| Formula | System | Theory | Remark | Result |
|---|---|---|---|---|
| a-InGaZnO (In:Ga:Zn = 3:1:2) | O atom (bonded to 3 In and 1 Ga; 3.36 Å from the defect) at an O vacancy holding two H (charge 0; as two H on metals; the missing O was bonded to 1 In, 1 Ga and 2 Zn; nearest metals Zn at 1.9 Å, Ga at 1.9 Å, Zn at 2.2 Å, In at 2.8 Å and Ga at 3.4 Å) | r²SCAN | such values missed their lab check; a learned potential made the glass; the sign means little, as η is near 1 | nuclear quadrupole coupling constant C_Q of ¹⁷O -2.84 MHz; EFG tensor asymmetry 0.99 |
| amorphous In-Ga-Zn oxide (In:Ga:Zn = 5:1:3) | O atom (bonded to 1 In, 1 Ga and 2 Zn; 3.00 Å from the defect) at an O vacancy holding two H (charge +2; as one H on metal and a hydroxyl; the missing O was bonded to 2 In and 1 Zn; nearest metals In at 2.0 Å, In at 2.1 Å, Zn at 2.3 Å, In at 3.2 Å and Zn at 3.3 Å) | HSE06 on r2SCAN geometries | such values missed their lab check; a learned potential made the glass | nuclear quadrupole coupling constant C_Q of ¹⁷O -1.92 MHz |
| a-In-Zn-O (cation ratio In:Zn = 1:1) | O atom (bonded to 1 In and 3 Zn; 2.36 Å from the defect) at interstitial H (charge +1; as a hydroxyl; nearest metals Zn at 2.3 Å, Zn at 2.5 Å, In at 2.6 Å, Zn at 2.9 Å and In at 2.9 Å) | LAK on r2SCAN geometries | such values missed their lab check; a learned potential made the glass | nuclear quadrupole coupling constant C_Q of ¹⁷O -1.08 MHz |
| a-InGaZnO (In:Ga:Zn = 10:1:1) | O atom (bonded to 2 In and 1 Ga; 3.23 Å from the defect) at an O vacancy (charge 0; the missing O was bonded to 2 In and 1 Ga; nearest metals Ga at 1.8 Å, In at 2.1 Å, In at 2.6 Å, In at 3.1 Å and In at 3.2 Å) | r²SCAN | such values missed their lab check; a learned potential made the glass; it may ionize in a larger cell | nuclear quadrupole coupling constant C_Q of ¹⁷O 4.40 MHz; EFG tensor asymmetry 0.26 |
| a-InGaZnO4 at a low density of 4.75 g/cm³ | O atom (bonded to 1 In and 2 Ga; 3.30 Å from the defect) at an O vacancy holding one H (charge +1; as H on metal; the missing O was bonded to 2 In and 1 Ga; nearest metals Ga at 1.8 Å, In at 2.3 Å, In at 2.7 Å, Zn at 3.2 Å and In at 3.5 Å) | r²SCAN | such values missed their lab check; a learned potential made the glass | nuclear quadrupole coupling constant C_Q of ¹⁷O 5.10 MHz; EFG tensor asymmetry 0.49 |
| amorphous In-Ga-Zn oxide (In:Ga:Zn = 4:2:3) | O atom (bonded to 1 In, 1 Ga and 1 Zn at 1.85 to 2.19 Å), defect-free, quenched sample 3 | LAK on r2SCAN geometries | such values missed their lab check; a learned potential made the glass | nuclear quadrupole coupling constant C_Q of ¹⁷O 5.23 MHz |
| amorphous In-Ga-Zn oxide (In:Ga:Zn = 1:3:6) | O atom (bonded to 1 In, 1 Ga and 1 Zn; 3.71 Å from the defect) at an O vacancy holding one H (charge -1; as H on metal; the missing O was bonded to 2 In, 1 Ga and 1 Zn; nearest metals In at 2.0 Å, Zn at 2.0 Å, Ga at 2.5 Å, In at 2.6 Å and Zn at 3.1 Å) | r²SCAN | such values missed their lab check; a learned potential made the glass; the structure isn't a minimum in HSE06; metals trap two of the electrons, and in HSE06 such forms are almost never as stable as charge +1; includes a lasting rearrangement of the glass | nuclear quadrupole coupling constant C_Q of ¹⁷O 6.07 MHz; EFG tensor asymmetry 0.47 |
| a-InGaZnO (In:Ga:Zn = 1:4:1) | O atom (bonded to 3 Ga at 1.82 to 1.99 Å), sample 1, generated by quenching, no defect introduced | r2SCAN with semicore states | such values missed their lab check; a learned potential made the glass | nuclear quadrupole coupling constant C_Q of ¹⁷O 4.17 MHz |
| amorphous In-Zn oxide (In:Zn = 1:5) | O atom (bonded to 2 In and 2 Zn; 3.62 Å from the defect) at an O vacancy (charge +2; the missing O was bonded to 3 In and 2 Zn; nearest metals In at 2.5 Å, In at 2.5 Å, Zn at 2.5 Å, In at 2.6 Å and Zn at 2.7 Å) | HSE06 on r2SCAN geometries | such values missed their lab check; a learned potential made the glass; the sign means little, as η is near 1 | nuclear quadrupole coupling constant C_Q of ¹⁷O 3.01 MHz |
| a-InGaZnO (In:Ga:Zn = 3:1:1) | O atom (bonded to 3 In and 1 Zn; 3.98 Å from the defect) at interstitial H (charge +1; as a hydroxyl; nearest metals In at 2.4 Å, In at 2.8 Å, Zn at 2.8 Å, In at 2.8 Å and In at 2.9 Å) | r²SCAN | such values missed their lab check; a learned potential made the glass | nuclear quadrupole coupling constant C_Q of ¹⁷O 2.37 MHz; EFG tensor asymmetry 0.89 |
| a-Ga-Zn-O (cation ratio Ga:Zn = 1:2) | O atom (bonded to 1 Ga and 3 Zn; 3.66 Å from the defect) at interstitial H (charge +1; as a hydroxyl; nearest metals Zn at 2.5 Å, Zn at 2.5 Å, Zn at 2.5 Å, Zn at 2.9 Å and Ga at 2.9 Å) | HSE06 on r2SCAN geometries | such values missed their lab check; a learned potential made the glass | nuclear quadrupole coupling constant C_Q of ¹⁷O 1.89 MHz |
| a-In-Zn-O (cation ratio In:Zn = 1:2) | O atom (bonded to 2 In and 2 Zn; 3.30 Å from the defect) at interstitial H (charge -1; as a hydroxyl; nearest metals In at 2.6 Å, Zn at 2.7 Å, In at 2.8 Å, Zn at 2.8 Å and Zn at 2.9 Å) | r²SCAN | such values missed their lab check; a learned potential made the glass; metals trap two of the electrons, and in HSE06 such forms are almost never as stable as charge +1; includes a lasting rearrangement of the glass | nuclear quadrupole coupling constant C_Q of ¹⁷O 1.54 MHz; EFG tensor asymmetry 0.60 |